Calculated properties

We ran transition-state theory on optB88-vdW//r2SCAN+rVV10 (no better than guessing on published processes) on the initial uptake of MoCl5 with no inhibitor on clean tantalum (110) versus OH-terminated amorphous SiO2 (4.1 OH/nm²) (under 10 Pa of precursor) (remark: r2SCAN+rVV10 missed its lab check on sticking probabilities; first steps on ideal surfaces, not a film's selectivity; one patch of a glass that a learned potential made; the slab has a lower form; this approach missed its lab check on selectivity; uptake on SiO2 may be too low; uptake on Ta(110) may be too high) and found that its decadic logarithm of the uptake rate ratio r(Ta(110))/r(SiO2) at 250 °C is 0.0, its decadic logarithm of the uptake rate ratio r(Ta(110))/r(SiO2) at 400 °C is 0.4 and its decadic logarithm of the uptake rate ratio r(Ta(110))/r(SiO2) at 550 °C is 1.0.